Computed values

Q: What does B3LYP-D4/C-PCM give for the intermediate in the aqueous cleavage of the Si-O bond of Si(OH)3-OPO(OH)2 (a cluster model of phosphosilicate glass) by OH⁻ (3 further explicit waters, etchant at 1 mol/L, associative path; at this point: adduct)?
A: The Si-O distance (bond to the leaving group) is 1.842 Å.

Q: What does B3LYP-D4/C-PCM give for the third intermediate in the aqueous cleavage of the Si-O bond of SiF3-OSi(CH3)3 (a cluster model of a silylated oxide or low-k film) by acid hydrolysis with H3O⁺ (3 further explicit waters, etchant at 1 mol/L, associative path; at this point: adduct) (remark: a structure keeps a stray imaginary mode)?
A: The Si-O distance (bond to the leaving group) is 1.851 Å.

Q: What does ωB97X-D3(BJ) give for gaseous SiO⁺ (doublet, cation of: silicon monoxide)?
A: The Si-O distance is 1.520 Å.

Q: What does B3LYP-D4/C-PCM give for the second transition state in the aqueous cleavage of the Si-O bond of Si(OSiH3)(CH3)2-OSiH3 (a cluster model of a low-k organosilicate) by acid hydrolysis with H3O⁺ (3 further explicit waters, etchant at 1 mol/L, associative path; at this point: Si-O breaks)?
A: The Si-O distance (bond to the leaving group) is 2.322 Å and the magnitude of the imaginary frequency is 62 cm-1.

Task: estimate the ωB97X-D3(BJ) result for the saddle point of the gas-phase Si(OCH$_3$)$_3$(CH$_2$CH$_2$CH$_3$) + HOSiH$_2$OSiH$_2$OH → Si(OCH$_3$)$_2$(CH$_2$CH$_2$CH$_3$)(OSiH$_2$OSiH$_2$OH) + CH$_3$OH reaction (singlet path; second reactant: a molecular model of a pair of neighbouring silanols; surface modeled: silica).
Answer: Si-O distance (breaking bond) 1.82 Å, Si-O Mayer bond order (breaking bond) 0.79, H-O distance (breaking bond) 1.28 Å, H-O Mayer bond order (breaking bond) 0.34, Si-O distance (forming bond) 1.97 Å and Si-O Mayer bond order (forming bond) 0.63

Q: What does B3LYP-D4/C-PCM give for the second transition state in the aqueous cleavage of the Si-O bond of SiF3-OGe(OH)3 (a cluster model of SiGe's oxide) by HF (3 further explicit waters, etchant at 1 mol/L, associative path; at this point: Si-O forms and H transfer)?
A: The Si-O distance (bond to the leaving group) is 1.711 Å, the magnitude of the imaginary frequency is 73 cm-1, the Si-O distance (forming bond) is 2.858 Å and the angle between the forming bond and the bond to the leaving group is 75 degrees.

Q: What does ωB97X-D3(BJ) give for the product complex of the gas-phase reaction Si(OCH3)3(CH2CH2CH3) + Si(OH)(OSiH3)3 → Si(OCH3)2(CH2CH2CH3)(OSi(OSiH3)3) + CH3OH (singlet; second reactant: a molecular model of a lone silanol; surface modeled: silica)?
A: The Si-O distance (bond that the reaction breaks) is 3.35 Å, the Si-O Mayer bond order (bond that the reaction breaks) is 0.03, the H-O distance (bond that the reaction breaks) is 2.81 Å, the H-O Mayer bond order (bond that the reaction breaks) is 0.00, the Si-O distance (bond that the reaction forms) is 1.63 Å and the Si-O Mayer bond order (bond that the reaction forms) is 1.13.

Task: estimate the B3LYP-D4/C-PCM result for the second intermediate in the aqueous cleavage of the Si-O bond of Si(OH)F2-OSiH3 (a cluster model of SiO2) by two HF (3 further explicit waters, etchant at 1 mol/L, its parts already together, associative path; at this point: adduct).
Answer: Si-O distance (bond to the leaving group) 1.875 Å

Q: What does B3LYP-D4/C-PCM give for the intermediate in the aqueous cleavage of the Si-O bond of Si(OSi(OH)3)F2-OSi(OH)3 (a cluster model of SiO2) by H3PO4 (3 further explicit waters, etchant at 1 mol/L, associative path; at this point: adduct)?
A: The Si-O distance (bond to the leaving group) is 1.652 Å.

Task: estimate the B3LYP-D4/C-PCM result for the second transition state in the aqueous cleavage of the Si-O bond of SiF-O at a corner of the cube Si8O12, whose other corners bear H (a cluster model of SiO2) by H3PO4 (3 further explicit waters, etchant at 1 mol/L, associative path; at this point: Si-O breaks and H transfer).
Answer: Si-O distance (bond to the leaving group) 1.953 Å and magnitude of the imaginary frequency 222 cm-1

Q: What does B3LYP-D4/C-PCM give for the third intermediate in the aqueous cleavage of the Si-O bond of SiF3-OAs(OH)2 (a cluster model of arsenic-doped oxide) by HF2⁻ (3 further explicit waters, etchant at 1 mol/L, associative path; at this point: adduct)?
A: The Si-O distance (bond to the leaving group) is 1.642 Å.

Q: What does B3LYP-D4/C-PCM give for the first intermediate in the aqueous cleavage of the Si-O bond of SiF3-OSi(OH)2F (a cluster model of SiO2) by acid hydrolysis with H3O⁺ (3 further explicit waters, etchant at 1 mol/L, associative path; at this point: adduct)?
A: The Si-O distance (bond to the leaving group) is 1.635 Å.

Task: estimate the PBE0-D3(BJ) result for gaseous Si(OiPr)4.
Answer: Si-O distance (centre to ligand) 1.626 Å, intrinsic atomic orbital charge on the central Si 1.80 e and Bader charge on the central Si 3.27 e

Task: estimate the B3LYP-D4/C-PCM result for the third intermediate in the aqueous cleavage of the Si-O bond of Si(OSiH3)2(NH2)-OSiH3 (a cluster model of silicon oxynitride) by HF with H3O⁺ (3 further explicit waters, etchant at 1 mol/L, its parts already together, associative path; at this point: adduct).
Answer: Si-O distance (bond to the leaving group) 1.904 Å, Si-F distance (new bond) 1.679 Å and angle between the new bond and the bond to the leaving group 85 degrees

Task: estimate the B3LYP-D4/C-PCM result for the second transition state in the aqueous cleavage of the Si-O bond of Si(OH)2-O in the ring Si(OH)2O(Si(OH)2O) (a cluster model of strained SiO2) by H3PO4 (3 further explicit waters, etchant at 1 mol/L, associative path; at this point: H transfer).
Answer: Si-O distance (bond to the leaving group) 1.869 Å and magnitude of the imaginary frequency 454 cm-1

Q: What does B3LYP-D4/C-PCM give for the first transition state in the aqueous cleavage of the Si-O bond of Si(OH)3-OH by H2SO4 (3 further explicit waters, etchant at 1 mol/L, its parts already together, associative path; at this point: Si-O forms and 2 H transfers)?
A: The Si-O distance (bond to the leaving group) is 1.640 Å, the magnitude of the imaginary frequency is 186 cm-1, the Si-O distance (forming bond) is 2.228 Å and the angle between the forming bond and the bond to the leaving group is 88 degrees.

Task: estimate the B3LYP-D4/C-PCM result for the second activated complex formed as H$_3$PO$_4$ splits the silicon–oxygen bond of Si(OH)$_3$-OSiH$_3$ (a cluster mimicking SiO$_2$) in aqueous solution (3 further explicit waters, etchant at 1 mol/L, associative path; at this point: H transfer).
Answer: Si-O distance (bond to the leaving group) 1.833 Å and magnitude of the imaginary frequency 562 cm-1

Task: estimate the B3LYP-D4/C-PCM result for the intermediate in the aqueous cleavage of the Si-O bond of Si(OSiH3)2F-OSiH3 (a cluster model of SiO2) by HF2⁻ with NH4⁺ (3 further explicit waters, etchant at 1 mol/L, its parts already together, associative path; at this point: adduct).
Answer: Si-O distance (bond to the leaving group) 1.656 Å

Task: estimate the B3LYP-D4/C-PCM result for the first intermediate in the aqueous cleavage of the Si-O bond of Si(OSiH3)F2-OSiH3 (a cluster model of SiO2) by HF with HCl (3 further explicit waters, etchant at 1 mol/L, its parts already together, associative path; at this point: adduct).
Answer: Si-O distance (bond to the leaving group) 1.680 Å

Q: What does B3LYP-D4/C-PCM give for the second activated complex formed as F⁻ breaks the Si–O bond of Si(OH)$_3$-OSi(OH)$_3$ (a cluster mimicking SiO$_2$) in aqueous solution (4 further explicit waters, etchant at 1 mol/L, associative path; at this point: Si-O breaks)?
A: The Si-O distance (bond to the leaving group) is 2.362 Å and the magnitude of the imaginary frequency is 122 cm-1.

Q: What does B3LYP-D4/C-PCM give for the first intermediate in the aqueous cleavage of the Si-O bond of SiF3-OSi(OH)2F (a cluster model of SiO2) by water (3 further explicit waters, in pure water, associative path; at this point: adduct)?
A: The Si-O distance (bond to the leaving group) is 1.630 Å.

Q: What does B3LYP-D4/C-PCM give for the first transition state in the aqueous cleavage of the Si-O bond of Si(OH)3-OH by HCl (3 further explicit waters, etchant at 1 mol/L, its parts already together, associative path; at this point: Si-Cl forms and 2 H transfers)?
A: The Si-O distance (bond to the leaving group) is 1.744 Å, the magnitude of the imaginary frequency is 105 cm-1, the Si-Cl distance (forming bond) is 2.697 Å and the angle between the forming bond and the bond to the leaving group is 179 degrees.

Task: estimate the B3LYP-D4/C-PCM result for the first transition state in the aqueous cleavage of the Si-O bond of Si(CH2SiH3)(OH)2-OSiH3 (a cluster model of a low-k film or a silane's monolayer) by HF2⁻ (3 further explicit waters, etchant at 1 mol/L, associative path; at this point: Si-F forms and H transfer).
Answer: Si-O distance (bond to the leaving group) 1.644 Å, magnitude of the imaginary frequency 136 cm-1, Si-F distance (forming bond) 2.350 Å and angle between the forming bond and the bond to the leaving group 80 degrees

Q: What does B3LYP-D4/C-PCM give for the third transition state in the aqueous cleavage of the Si-O bond of Si(OSiH3)3-OSiH3 (a cluster model of SiO2) by acid hydrolysis with H3O⁺ (3 further explicit waters, etchant at 1 mol/L, associative path; at this point: Si-O breaks)?
A: The Si-O distance (bond to the leaving group) is 2.256 Å and the magnitude of the imaginary frequency is 97 cm-1.